First-principles data

## Hf0.5Zr0.5O2/SiO2 on Si(001), O atom (bonded to 1 H at 0.97 Å, 1 Si at 1.68 Å and 1 Zr at 2.36 Å; bonded to the added H; 0.3 Å into the amorphous Hf0.5Zr0.5O2 from the SiO2/Hf0.5Zr0.5O2 interface nearest the channel's lower face) at interstitial H (charge +1; 1.0 Å into the amorphous Hf0.5Zr0.5O2 from the SiO2/Hf0.5Zr0.5O2 interface nearest the channel's lower face) in a stack
r2SCAN ΔSCF on HSE06 geometries results
remark: atoms' shifts narrowly missed their lab check; one small model of the interface; a final state kept from drawing electrons into an empty level
XPS binding-energy shift of O 1s from the same atom's defect-free value: 3.18 eV

## amorphous SiO2 with 4.1 OH groups/nm², O atom (bonded to H, and to Si of the surface; donating an H bond to O) of intact adsorbed OH, adsorbed at an areal density of 0.69/nm²
r2SCAN ΔSCF on r2SCAN+rVV10 geometries results
remark: not checked against measurements; one small patch, and a learned potential made the glass; the surface is metastable, as it has a lower form; a bond of the surface opens
XPS chemical shift of O 1s vs. O bonded to 2 H in H2O(g): -2.10 eV
initial-state contribution to the O 1s core-level shift relative to O bonded to 2 H in gas-phase H2O: -0.19 eV
final-state contribution to the O 1s core-level shift relative to O bonded to 2 H in gas-phase H2O: -1.91 eV

## non-crystalline HfO2 layer over a non-crystalline SiO2 underlayer, O atom (bonded to 3 Hf at 1.99 to 2.14 Å; 2.2 Å from the defect's centre; 5.0 Å into the amorphous HfO2 from the other interface) at interstitial H (charge -1; 5.2 Å into the amorphous HfO2 from the interface) in a stack
PBEsol ΔSCF on HSE06 geometries results
remark: atoms' shifts narrowly missed their lab check; one small model of the interface; includes a wider rearrangement of the stack
E_B − ⟨E_B⟩ for O 1s (average taken inside the amorphous HfO2 without the defect): -0.36 eV
initial-state component of the O 1s binding-energy shift, referenced to the average peak position inside the pristine a-HfO2: -0.30 eV
screening contribution to the O 1s binding-energy shift with respect to the average inside the a-HfO2 without the defect: -0.06 eV

## amorphous oxide of In and Ga in the atomic ratio 1:2, O atom (of a hydroxyl; neighbours Ga at 1.86 Å (which has 4 O), Ga at 1.88 Å (5 O); H at 0.994 Å; 0.99 Å from the defect) at interstitial H (charge +1; as a hydroxyl; nearest metals Ga at 2.5 Å, Ga at 2.6 Å, Ga at 2.8 Å, Ga at 2.9 Å and In at 3.1 Å)
HSE06 ΔSCF on r2SCAN geometries results
remark: a learned potential made the glass; includes a lasting rearrangement of the glass; without the cell's charged background, about 0.2 eV higher per unit of positive charge
O 1s XPS binding energy shift vs. the mean over O atoms in the defect-free film: 1.62 eV

## amorphous InGaZnO_x (In/Ga/Zn molar ratio 3/1/1), O atom (of a hydroxyl; neighbours In at 2.23 Å (which has 6 O), In at 2.24 Å (6 O), Zn at 2.34 Å (6 O); H at 0.974 Å; 0.97 Å from the defect) at interstitial H (charge +1; as a hydroxyl; nearest metals In at 2.4 Å, Zn at 2.5 Å, Zn at 2.6 Å, In at 2.6 Å and In at 2.6 Å)
r2SCAN ΔSCF results
remark: a learned potential made the glass; without the cell's charged background, about 0.2 eV higher per unit of positive charge
O 1s XPS binding energy shift vs. the mean over O atoms in the defect-free film: 1.09 eV

## Si(111) surface with each outermost Si atom capped by one H atom, O atom (in C2H2F3O2; bonded to C, and to Si of the surface) of reacted CF3COOH (turned into C2H2F3O2 (with H from the slab, on Si)), adsorbed at an areal density of 0.87/nm²
PBEsol ΔSCF on r2SCAN+rVV10 geometries results
remark: not checked against measurements; other products may be lower
O 1s binding energy minus that of O bonded to C in gaseous CF3COOH: -2.60 eV

## SiO2/Si(110), O atom (bonded to 2 Si at 1.60 to 1.72 Å with an angle of 138°; 3.4 Å from the defect's centre; 0.1 Å into the amorphous SiO2 from the interface) at interstitial H (charge -1; 2.6 Å into the Si from the interface) in a stack
PBEsol ΔSCF on HSE06 geometries results
remark: atoms' shifts narrowly missed their lab check; one small model of the interface
E_B − ⟨E_B⟩ for O 1s (average taken inside the amorphous SiO2 without the defect): -2.15 eV
initial-state component of the O 1s binding-energy shift, referenced to the average peak position inside the pristine a-SiO2: -0.93 eV
screening contribution to the O 1s binding-energy shift with respect to the average inside the a-SiO2 without the defect: -1.22 eV

## amorphous oxide of In and Ga in the atomic ratio 1:5, O atom (neighbours Ga at 1.84 Å (which has 5 O), Ga at 1.87 Å (4 O), Ga at 1.97 Å (6 O)), pristine structure from quench run 8
LAK ΔSCF on r2SCAN geometries results
remark: not checked against measurements; a learned potential made the glass
O 1s XPS binding energy shift vs. the mean over O atoms in the defect-free film: -0.10 eV

## amorphous SiO2 on amorphous InGaZnO4, O atom (bonded to 3 Si at 1.76 to 1.81 Å; 4.7 Å from the defect's centre; 5.7 Å into the amorphous SiO2 from the other interface) at an O vacancy (charge +2; 3.0 Å into the amorphous SiO2 from the interface) in a stack
HSE06 ΔSCF results
remark: atoms' shifts narrowly missed their lab check; one small model of the interface; includes a wider rearrangement of the stack; atoms move off their sites; not converged with the cell's size
XPS binding-energy shift of O 1s from the same atom's defect-free value: 3.07 eV

## non-crystalline Al2O3 layer over a non-crystalline In3GaZn2O8 underlayer, O atom (bonded to 1 H at 0.99 Å, 1 Al at 1.99 Å, 1 Zn at 2.07 Å and 1 In at 2.39 Å; bonded to the added H; 0.7 Å into the amorphous In3GaZn2O8 from the interface) at an In vacancy with added 2 H (charge +1; 1.5 Å into the amorphous In3GaZn2O8 from the interface) in a stack
r2SCAN ΔSCF on HSE06 geometries results
remark: atoms' shifts narrowly missed their lab check; one small model of the interface; includes a wider rearrangement of the stack
XPS binding-energy shift of O 1s from the same atom's defect-free value: 1.81 eV

## TiN(111), with a full layer of NH in the places of the next N, O atom (bonded to C and Hf; accepting an H bond from N; one of 4 alike) of intact adsorbed Hf(OMe)4, coverage 1.08 per nm²
r2SCAN ΔSCF on r2SCAN+rVV10 geometries results
remark: not checked against measurements; an idealized termination; the hole is probably overscreened in this small cell
core-level O 1s binding-energy shift (relative to O bonded to C and Hf in gaseous Hf(OMe)4, after adding the adsorbate-free surface's work function): -3.78 eV
final-state (screening) part of the O 1s shift (relative to O bonded to C and Hf in gaseous Hf(OMe)4, after adding the adsorbate-free surface's work function): -1.67 eV

## pristine W(110), O atom (bonded to H and S) of intact adsorbed MeSO3H, adsorbed at an areal density of 0.88/nm²
RPBE ΔSCF on r2SCAN+rVV10 geometries results
remark: not checked against measurements; at best metastable, as a reacted form is lower
core-level O 1s binding-energy shift (relative to O bonded to H and S in gaseous MeSO3H, after adding the adsorbate-free surface's work function): -2.30 eV

## Al2O3 on 4H-SiC(0001), O atom (bonded to 1 Si at 1.72 Å and 2 Al at 1.87 to 1.96 Å; 2.3 Å from the defect's centre; 0.9 Å into the amorphous Al2O3 from the interface at the Si face (0001) of 4H-SiC) at an O vacancy (charge 0; 2.9 Å into the amorphous Al2O3 from the interface at the Si face (0001) of 4H-SiC) in a stack
PBEsol ΔSCF on HSE06 geometries results
remark: atoms' shifts narrowly missed their lab check; one small model of the interface
XPS binding-energy shift of O 1s from the same atom's defect-free value: 0.09 eV
initial-state contribution to the O 1s core-level shift relative to the same atom without the defect: 0.35 eV
O 1s ΔBE, final-state part (with defect minus without, same atom): -0.26 eV

## non-crystalline ZrO2 layer over a non-crystalline Al2O3 underlayer, O atom (bonded to 3 Zr at 2.07 to 2.24 Å; 2.3 Å from the defect's centre; 4.7 Å into the amorphous ZrO2 from the other interface) at an O vacancy (charge +2; 5.5 Å into the amorphous ZrO2 from the interface) in a stack
PBEsol ΔSCF on HSE06 geometries results
remark: atoms' shifts narrowly missed their lab check; one small model of the interface; includes a wider rearrangement of the stack
E_B − ⟨E_B⟩ for O 1s (average taken inside the amorphous ZrO2 without the defect): 0.36 eV
initial-state component of the O 1s binding-energy shift, referenced to the average peak position inside the pristine a-ZrO2: 0.40 eV
screening contribution to the O 1s binding-energy shift with respect to the average inside the a-ZrO2 without the defect: -0.04 eV

## non-crystalline ZrO2 layer over a non-crystalline SiO2 underlayer, O atom (bonded to 3 Zr at 1.97 to 2.60 Å; 1.5 Å from the defect's centre; 2.1 Å into the amorphous ZrO2 from the interface) at an O vacancy (charge 0; 2.8 Å into the amorphous ZrO2 from the interface) in a stack
r2SCAN ΔSCF on HSE06 geometries results
remark: atoms' shifts narrowly missed their lab check; one small model of the interface; includes a wider rearrangement of the stack; atoms move off their sites
E_B − ⟨E_B⟩ for O 1s (average taken inside the amorphous ZrO2 without the defect): -0.41 eV

## amorphous oxide of Ga and Zn in the atomic ratio 2:1, O atom (neighbours Ga at 1.83 Å (which has 4 O), Ga at 1.87 Å (4 O), Zn at 2.00 Å (4 O)), pristine structure from quench run 5
LAK ΔSCF on r2SCAN geometries results
remark: not checked against measurements; a learned potential made the glass
O 1s XPS binding energy shift vs. the mean over O atoms in the defect-free film: 0.17 eV

## amorphous oxide of In and Zn in the atomic ratio 1:3, O atom (neighbours Zn at 1.92 Å (which has 4 O), Zn at 1.96 Å (3 O), In at 2.12 Å (5 O), Zn at 2.27 Å (3 O); 2.71 Å from the defect) at interstitial H (charge -1; as H on metal; nearest metals Zn at 1.6 Å, Zn at 1.7 Å, In at 3.0 Å, Zn at 3.0 Å and In at 3.1 Å)
HSE06 ΔSCF on r2SCAN geometries results
remark: not checked against measurements; a learned potential made the glass; the structure isn't a minimum in HSE06; usually not the lowest form at this charge; without the cell's charged background, about 0.2 eV higher per unit of positive charge
O 1s XPS binding energy shift vs. the mean over O atoms in the defect-free film: -0.38 eV

## MgO (magnesia), F-on-O substitution paired with a Ga-on-Mg substitution, charge 0, atom: O with 1 Ga at 2.10 Å and 5 Mg at 2.11 to 2.14 Å, 2.1 Å from the defect
PBEsol ΔSCF on r2SCAN geometries results
remark: such values missed their lab check
O 1s core-level shift (CLS) referenced to the ideal bulk crystal: -0.03 eV

## amorphous oxide of In and Ga in the atomic ratio 2:1, O atom (neighbours Ga at 1.86 Å (which has 4 O), In at 2.17 Å (5 O), In at 2.22 Å (7 O), In at 2.41 Å (7 O)), pristine structure from quench run 4
LAK ΔSCF on r2SCAN geometries results
remark: not checked against measurements; a learned potential made the glass
O 1s XPS binding energy shift vs. the mean over O atoms in the defect-free film: -0.07 eV

## bare CoSi2(111), ending in a Si-Co-Si trilayer, O atom (in O3Ru; bonded to Ru, and to Si and Co of the surface) of reacted RuO4 (split into O3Ru (on Co and Si) and O (on Co and Si)), coverage 0.91 per nm²
r2SCAN ΔSCF on r2SCAN+rVV10 geometries results
remark: not checked against measurements; other products may be lower
O 1s binding energy shift relative to O bonded to Ru in gas-phase RuO4 (work function of the adsorbate-free surface added): -3.65 eV
O 1s BE shift, initial-state part (adsorbate-free surface WF added, reference: O bonded to Ru in gas-phase RuO4): -0.93 eV
O 1s BE shift due to final-state effects, referenced to O bound to Ru in RuO4 vapor (WF of the adsorbate-free surface added to the BE): -2.72 eV

## non-crystalline HfO2 layer over a non-crystalline In3GaZn2O8 underlayer, O atom (bonded to 3 Hf at 2.04 to 2.31 Å; 5.0 Å from the defect's centre; 4.2 Å into the amorphous HfO2 from the interface) at an O vacancy (charge 0; 0.4 Å into the amorphous HfO2 from the interface) in a stack
r2SCAN ΔSCF on HSE06 geometries results
remark: atoms' shifts narrowly missed their lab check; one small model of the interface
E_B − ⟨E_B⟩ for O 1s (average taken inside the amorphous HfO2 without the defect): -0.16 eV

## Si0.75Ge0.25(001) channel strained to Si with HfO2/SiO2 as gate dielectric, O atom (bonded to 2 Si at 1.58 to 1.74 Å with an angle of 141°; 2.7 Å from the defect's centre; 2.5 Å into the amorphous SiO2 from the Si0.75Ge0.25/SiO2 interface at the channel's upper face) at a Si dangling bond (backed by one Ge, one O and one Si) with added O (charge -1; 0.3 Å into the amorphous SiO2 from the Si0.75Ge0.25/SiO2 interface at the channel's upper face) in a stack
r2SCAN ΔSCF on HSE06 geometries results
remark: atoms' shifts narrowly missed their lab check; one small model of the interface; the alloy is an ordered stand-in
XPS binding-energy shift of O 1s from the same atom's defect-free value: -1.70 eV

## amorphous oxide of In and Ga in the atomic ratio 3:1, O atom (of a hydroxyl; neighbours In at 2.19 Å (which has 5 O), In at 2.21 Å (6 O); H at 0.972 Å; 0.97 Å from the defect) at interstitial H (charge +1; as a hydroxyl; nearest metals In at 2.4 Å, In at 2.6 Å, Ga at 2.8 Å, In at 2.8 Å and In at 3.0 Å)
LAK ΔSCF on r2SCAN geometries results
remark: a learned potential made the glass; includes a lasting rearrangement of the glass; without the cell's charged background, about 0.2 eV higher per unit of positive charge
O 1s XPS binding energy shift vs. the mean over O atoms in the defect-free film: 1.48 eV

## amorphous In-Ga-Zn oxide (In:Ga:Zn = 2:3:1), random atom, defect-free
r2SCAN ΔSCF results
remark: not checked against measurements; a learned potential made the glass
mean O 1s core-level binding-energy shift over 64 sites (relative to the O mean in the defect-free film): -0.01 eV
O 1s core-level binding energy shift relative to the O average in the defect-free film (minimum over 64 sites): -0.83 eV
O 1s core-level binding energy shift relative to the O average in the defect-free film (maximum over 64 sites): 0.89 eV
1σ of the O 1s CLS (N = 64 sites): 0.44 eV
relative O 1s binding energy (O mean in the defect-free film set to zero), mean across the 7 sites with 2 Ga + 1 Zn coordination: -0.06 eV
relative O 1s binding energy (O mean in the defect-free film set to zero), mean across the 3 sites with 2 Ga + 2 Zn coordination: 0.34 eV

## Al2O3 (amorphous) on Ga2O3(-201) (β phase), O atom (bonded to 3 Al at 1.77 to 1.83 Å; 4.0 Å from the defect's centre; 3.0 Å into the amorphous Al2O3 from the interface) at an O vacancy (charge +2; 2.6 Å into the amorphous Al2O3 from the interface) in a stack
PBEsol ΔSCF on HSE06 geometries results
remark: atoms' shifts narrowly missed their lab check; one small model of the interface; the glass has partly ordered; includes a wider rearrangement of the stack; includes this model's interface dipole
O 1s core-level shift (CLS) relative to the mean line inside the defect-free β-Ga2O3: 1.44 eV
initial-state part of the O 1s shift (relative to the mean line inside the β-Ga2O3 without the defect): 0.48 eV
final-state (screening) part of the O 1s shift (relative to the mean line inside the β-Ga2O3 without the defect): 0.96 eV

## amorphous In-Zn oxide (In:Zn = 1:5), O atom (neighbours Zn at 1.93 Å (which has 4 O), Zn at 2.04 Å (4 O), Zn at 2.07 Å (4 O), In at 2.18 Å (5 O)), defect-free, quenched sample 3
HSE06 ΔSCF on r2SCAN geometries results
remark: not checked against measurements; a learned potential made the glass
O 1s XPS binding energy shift vs. the mean over O atoms in the defect-free film: -0.40 eV

## monoclinic ZrO2 (P21/c), Os on Zr's site, charge -2, atom: O with 3 Zr at 2.13 to 2.29 Å and 1 Os at 2.32 Å, 2.3 Å from the defect
HSE06 ΔSCF on r2SCAN geometries results
remark: such values missed their lab check
O 1s core-level shift relative to the same site in the perfect crystal: -0.84 eV
O 1s core-level shift with respect to the site-averaged pristine bulk value: -0.59 eV

## amorphous InGaZnO_x (In/Ga/Zn molar ratio 1/3/6), O atom (of a hydroxyl; neighbours Ga at 1.87 Å (which has 5 O), Zn at 2.05 Å (4 O); H at 1.022 Å; 1.02 Å from the defect) at interstitial H (charge +1; as a hydroxyl; nearest metals Ga at 2.4 Å, Ga at 2.5 Å, Zn at 2.6 Å, Zn at 2.7 Å and Ga at 2.9 Å)
LAK ΔSCF on r2SCAN geometries results
remark: a learned potential made the glass; without the cell's charged background, about 0.2 eV higher per unit of positive charge
O 1s XPS binding energy shift vs. the mean over O atoms in the defect-free film: 1.33 eV

## orthorhombic-phase Hf0.5Zr0.5O2 layer contacted on both sides by tungsten (001), O atom (bonded to 2 Zr at 2.17 to 2.28 Å, 1 Hf at 2.21 Å and 1 La at 2.54 Å; bonded to the added La; 4.0 Å into the orthorhombic Hf0.5Zr0.5O2 from the electrode's outer plane that the polarization points towards) at La on Hf's site (2.4 Å into the orthorhombic Hf0.5Zr0.5O2 from the electrode's outer plane that the polarization points towards) in a stack
r2SCAN ΔSCF results
remark: atoms' shifts narrowly missed their lab check; one small model of the interface; the shift's zero is unsure by a few tenths of an eV
O 1s core-level shift vs. the average line 3–5.5 Å from the metal in pristine orthorhombic Hf0.5Zr0.5O2: -0.20 eV

## bare Pt(111), O atom (bonded to H and C; donating an H bond to O) of intact adsorbed acetylacetone (enol), coverage 0.94 per nm²
RPBE ΔSCF on r2SCAN+rVV10 geometries results
remark: not checked against measurements
core-level O 1s binding-energy shift (relative to O bonded to H and C in gaseous Hacac, after adding the adsorbate-free surface's work function): -0.87 eV

## hydroxylated α-Al2O3(0001), with 15.3 bridging OH per nm², surface O atom (bonded to 2 Al, and to Hf of the adsorbate; level with the adsorbate-free surface's top heavy atom; one of 3 alike) beside the adsorbed product of the step O-H* + (O)2HfCl2* → (O)3HfCl* + HCl (earlier: HfCl4 binds at O-H and loses Cl as HCl, then the grafted group loses Cl as HCl to another O-H), coverage 0.73 per nm²
PBEsol ΔSCF on r2SCAN+rVV10 geometries results
remark: its lab check passed, but had no case like this; the product may have lower forms
binding energy offset of the oxygen 1s photoemission peak from the substrate's own peak: 0.16 eV

## low-density non-crystalline InGaZnO4 (mass density 4.75 g/cm³), O atom (neighbours Ga at 1.86 Å (which has 4 O), In at 2.11 Å (5 O), In at 2.11 Å (5 O); 2.7 Å from the defect) at an O vacancy holding two H (charge 0; as two H on metals; the missing O was bonded to 2 In, 1 Ga and 1 Zn; nearest metals In at 2.0 Å, Ga at 2.3 Å, Zn at 2.6 Å, In at 2.6 Å and Zn at 3.5 Å)
r2SCAN ΔSCF results
remark: not checked against measurements; a learned potential made the glass; includes a lasting rearrangement of the glass
O 1s XPS binding energy shift vs. the mean over O atoms in the defect-free film: 0.14 eV